First-principles data

Crystal  System  Theory  Remark  Result
Cl at the coincidence interface of Rh(111) with N-terminated wurtzite AlN(000-1)  substituting on the most compressed Rh site, one solute atom per 0.75 nm², matched at 4:3 surface cells, rotated by 30°, AlN strained by -0.1% and -0.1%  r2SCAN  not checked against measurements; an idealized interface, with no sites tried inside the AlN  E$_{seg}$ vs. substitutional solute in bulk Rh (E$_{seg}$ < 0: segregation favored) -1.10 eV
Rh(Co) Σ11 (113)/[1$\bar{1}$0] symmetric tilt grain boundary, fcc Rh host with Co at the boundary  one Rh atom replaced by solute per 0.84 nm² of GB, 2.3 Å from the boundary plane  r2SCAN  this method missed its lab check  E$_{seg}$ vs. substitutional solute in bulk Rh (E$_{seg}$ < 0: segregation favored) 0.02 eV
W at the metal/ceramic-type coincidence boundary joining Rh(111) to the Si-terminated (111) face of 3C-SiC  solute occupying the most compressed Rh site, one per 0.75 nm², surface cells matched 4:3, rotated by 30°, SiC strained 0.7% and 0.7%  r2SCAN  not checked against measurements; an idealized interface, with no sites tried inside the SiC  E$_{seg}$ vs. substitutional solute in bulk Rh (E$_{seg}$ < 0: segregation favored) -0.01 eV
Sn at the coincidence interface of Rh(111) with Al-terminated α-Al2O3(0001)  one solute atom per 0.75 nm², matched at 3:1 surface cells, rotated by 30°, Al2O3 strained by -2.2% and -2.2%  RPBE  not checked against measurements; an idealized interface, with no sites tried inside the Al2O3; the cell's two interfaces act on each other across the thin layer; a lower structure may exist; a lower, rearranged form isn't counted  lowest segregation energy, referenced to a substitutional site in bulk Rh (negative values favour segregation) -0.21 eV
Cl-segregated Rh(111)/TiN(001) coincidence interface  solute occupying the most compressed Rh site, one per 1.00 nm², surface cells matched 16:11, rotated by 4.3°, TiN strained 2.4% and -0.8%  r2SCAN  not checked against measurements; an idealized interface, with no sites tried inside the TiN  E$_{seg}$ vs. substitutional solute in bulk Rh (E$_{seg}$ < 0: segregation favored) -0.41 eV
interfacial Ni in the Rh(111)/Si$_3$N$_4$(0001) coincidence interface (beta polymorph of Si$_3$N$_4$)  Rh-site substitutional solute 1.2 Å off the interface plane, 1 solute per 1.56 nm², 25:3 surface-cell ratio, 30° in-plane rotation, Si$_3$N$_4$ under 2% and 2% strain  r2SCAN  not checked against measurements; an idealized interface, with no sites tried inside the Si3N4  E$_{seg}$ vs. substitutional solute in bulk Rh (E$_{seg}$ < 0: segregation favored) -0.15 eV
interfacial Mg in the Rh(111)/SiO$_2$(0001) coincidence interface (crystalline SiO$_2$, α-quartz structure, O-terminated)  substituting for Rh 0.5 Å from the interface plane, towards the SiO2, one solute atom per 0.81 nm², matched at 13:4 surface cells, rotated by 13.9°, SiO2 strained by -1.5% and -1.5%  r2SCAN  not checked against measurements; an idealized interface, with no sites tried inside the SiO2; a lower, rearranged form isn't counted; the solute relaxes over 1 Å off that site  E$_{seg}$ vs. substitutional solute in bulk Rh (E$_{seg}$ < 0: segregation favored) -2.26 eV
silicon at the coincidence-lattice interface of rhodium (111) with the nitrogen-terminated (0001) face of WC-type TaN  on the most open Rh position, 1 solute per 1.00 nm², 16:13 surface-cell ratio, 13.9° in-plane rotation, TaN under 1.5% and 1.5% strain  r2SCAN  not checked against measurements; an idealized interface, with no sites tried inside the TaN  E$_{seg}$ vs. substitutional solute in bulk Rh (E$_{seg}$ < 0: segregation favored) -0.12 eV
S solute at the Rh(111)∥bcc-Ta(110) CSL interface  substituting on the most compressed Rh site, one solute atom per 0.75 nm², matched at 6:5 surface cells, rotated by 19.5°, Ta strained by -0.4% and -2.4%  r2SCAN  not checked against measurements; an idealized interface, with no sites tried inside the Ta  E$_{seg}$ vs. substitutional solute in bulk Rh (E$_{seg}$ < 0: segregation favored) -0.29 eV